Computed values

[r2SCAN+rVV10] HgPo(100) (Fm-3m) covered by Zn(0001) (P6_3/mmc): work of separation = 0.793 J/m², shortest distance across = 3.02 Å, contact potential = -0.896 eV
[r2SCAN+rVV10 with HSE06 band edges] SiC(110) (F-43m)/BP(110) (F-43m): valence offset (film less substrate) = -1.66 eV, conduction offset (film less substrate) = -1.39 eV
[r2SCAN+rVV10] P2/c MgWO4(11-1) on P21/c ZrO2(11-1), fit 2: work of separation = 1.67 J/m², shortest distance across = 2.00 Å, interface dipole = 0.384 eV
[r2SCAN+rVV10 with HSE06 band edges] Be(0001)/wurtzite-structured BeO(10−10) interface: electron barrier = 5.50 eV
[r2SCAN+rVV10] ZrMo2O8(001) (C2/c) covered by SrF2(110) (Fm-3m): work of separation = 0.726 J/m², shortest distance across = 2.08 Å, interface dipole = -1.56 eV
[r2SCAN+rVV10 with HSE06 band edges] NaBr(100) (Fm-3m)/InPS4(100) (I-4): valence offset (film less substrate) = 0.467 eV, conduction offset (film less substrate) = 2.34 eV
[r2SCAN meta-GGA] Na5Mg6Zn4Al5S20 (Pc, no. 7): shear modulus = 20 GPa, Young's modulus = 53 GPa
[r2SCAN with HSE06 band edges] La3Au on amorphous HfO2 (remark: a learned potential made the glass; doubtful): hole barrier = 4.61 eV
[r2SCAN+rVV10 with HSE06 band edges] Zr(0001) on K-ended KMgF3(001) (cubic perovskite structure): electron barrier = 2.56 eV
[r2SCAN+rVV10 with HSE06 band edges] Ag(100) (Fm-3m)/MgSb2O6(100) (P4_2/mnm) interface (remark: this method failed a lab check: a barrier's change between two metals on one substrate): electron barrier = 0.258 eV, hole barrier = 3.01 eV
[DFT (PBEsol)] SrCo2O4 (Pnma, no. 62): calculated band gap = 0.2 eV
[a dielectric-dependent hybrid + spin-orbit coupling] interface of β-AlxIn1−xGaO3 (x = 0.75) with β-Al1.5In0.25Ga0.25O3, coherently strained to (010)-oriented β-Al0.75In0.25GaO3: electron barrier from the first layer into the second = 0.461 eV, calculated first layer's gap = 5.55 eV, calculated second layer's gap = 6.19 eV
[r2SCAN+rVV10 with HSE06 band edges] PdTe2 contact to monolayer Sb2Te3 (remark: this method failed a lab check: a barrier's change between two contacts, against spectra): electron barrier = 0.0971 eV, hole barrier = 0.637 eV
[r2SCAN+rVV10 with HSE06 band edges] Au(111) (Fm-3m)/MgBr2(0001) (P-3m1) interface (remark: this method failed a lab check: a barrier's change between two metals on one substrate): electron barrier = 2.21 eV, hole barrier = 3.25 eV
[r2SCAN+rVV10 with HSE06 band edges] CaI2(0001) (P-3m1)/Mg3Sb2(0001) (P-3m1): valence offset (film less substrate) = -3.99 eV, conduction offset (film less substrate) = -0.226 eV
[r2SCAN+rVV10] Te(10-10) (P3_121) covered by ZnTe(110) (F-43m): work of separation = 0.393 J/m², shortest distance across = 2.92 Å, interface dipole = 0.503 eV
[r2SCAN+rVV10] I4/mmm Ba2ZrS4(101) on R-3m GeSb2Te4(0001): work of separation = 0.299 J/m², shortest distance across = 3.32 Å, interface dipole = -0.611 eV
[r2SCAN+rVV10] TiO2(100) (P4_2/mnm) covered by LaNbO4(010) (C2/c): work of separation = 0.614 J/m², shortest distance across = 1.95 Å, interface dipole = -0.822 eV
[r2SCAN+rVV10 with HSE06 band edges] MgCl2(0001) (P-3m1)/AlSb(100) (F-43m), lattice match 2: valence offset (film less substrate) = -4.02 eV, conduction offset (film less substrate) = 1.42 eV
[HSE06 + spin-orbit coupling] In0.375Ga0.625As0.875Sb0.125/Al0.9375Ga0.0625As0.5625Sb0.4375 on InP(001): electron barrier from the first layer into the second = 0.807 eV, hole barrier from the first layer into the second = 0.239 eV, calculated first layer's gap = 0.502 eV, calculated second layer's gap = 1.55 eV
[r2SCAN+rVV10 with HSE06 band edges] R-3m Sr3V2O8(01-15) on R-3m Ba3V2O8(01-15), fit 2: valence offset (film less substrate) = 0.0828 eV, conduction offset (film less substrate) = -0.0265 eV
[r2SCAN meta-GGA] Hf2FeCoSb2 (P-4m2, no. 115): density = 10.58 g/cm³, energy above competing phases = 46 meV/atom, cohesive energy = 5.04 eV/atom, states at Fermi level = 0.32 per eV per atom
[r2SCAN+rVV10 with HSE06 band edges] NaF(100) (Fm-3m)/AgI(100) (F-43m): valence offset (film less substrate) = -3.09 eV, conduction offset (film less substrate) = 3.47 eV
[r2SCAN+rVV10 with HSE06 band edges] Fm-3m CdF2(110) on Pnma Ca2GeO4(010): valence offset (film less substrate) = -2.28 eV, conduction offset (film less substrate) = -2.51 eV
[r2SCAN meta-GGA] Ta4Ni4B3 (P-6m2), (10-10) surface, no spin: surface energy = 2.5 J/m2
[r2SCAN with HSE06 band edges] Zr/GaP(100) interface (remark: this method failed a lab check: a barrier's change between two contacts on one III–V crystal; this method failed a lab check: a barrier's change between two nitrides or other such compounds on Si or Ge): electron barrier = 0.866 eV, hole barrier = 1.37 eV
[r2SCAN+rVV10] Ge(111) (Fd-3m) covered by Mg2Si(111) (Fm-3m): work of separation = 1.20 J/m², shortest distance across = 2.62 Å, interface dipole = -1.69 eV
[r2SCAN+rVV10] AlP(110) (F-43m) covered by MnGa(110) (P4/mmm), lattice match 2: shortest distance across = 2.34 Å, interface dipole = -0.180 eV
[r2SCAN+rVV10] Co(10-10) (P6_3/mmc) covered by Ir(100) (Fm-3m): work of separation = 5.22 J/m², shortest distance across = 2.33 Å, contact potential = 0.889 eV
[r2SCAN+rVV10] Pnma TiSi(210) on Fd-3m YNi2(100): work of separation = 3.13 J/m², shortest distance across = 2.29 Å, contact potential = 0.483 eV
[r2SCAN meta-GGA] Ta3CoB5 (P-62c, no. 190): strain at the best match to ZnO(0001) that keeps its symmetry = 1.0 %, smallest cell that fits ZnO(0001) within 2% = 27 Å², strain at the best simple match to ZnO(0001) that keeps its symmetry = 1.0 %, strain at the best simple match to ZnO(0001) = 1.0 %
[HSE06 + spin-orbit coupling] interface of GaAs1−xPx (x = 0.3125) with ZnS1−xTex (x = 0.375), coherently strained to (110)-oriented Ge (remark: this method failed a lab check: barrier for electrons): electron barrier from the first layer into the second = 0.0569 eV